DFT results

formula	symmetry	method	remark	magnetic moment per atom [μ_B/atom]
NaSr4LaTi4V2N12	P4mm	DFT-PBEsol	-	0.00
Ba2SnTcO6	P4/mmm	DFT-HSE06	-	0.00
ZnNi2O4	I41/amd	r²SCAN+U	the magnetic order is undecided	0.29
NiSi3	P-3m1	DFT-r2SCAN	-	0.00
SrFe4Si2P2	P4/mmm	DFT-r2SCAN	-	0.00
AgAu4Zn2Al	P4/mmm	r²SCAN+rVV10	-	0.00
TmB12C2	Immm	DFT-r2SCAN	4f moments left out	0.00
lithium ozonide	P42nm	r²SCAN+rVV10	-	0.00
orthorhombic neodymium orthoferrite	-	r²SCAN+U	4f moments left out	0.00
Zn2NiPtS4	P42nm	r²SCAN+rVV10	the magnetic order is undecided	0.00
TiV2Al	F-43m	DFT-PBEsol	-	0.00
VPt2Al3	R-3m	DFT-r2SCAN	the magnetic order is undecided	0.14
platinum diphosphide	R-3m	r²SCAN+rVV10	-	0.00
MoMn2Co3B3	Pmma	DFT-r2SCAN	-	1.11
MnZn2Ga2P4	P2221	r²SCAN+rVV10	-	0.00
SrSb2Te4	Pnma	r²SCAN+rVV10	-	0.00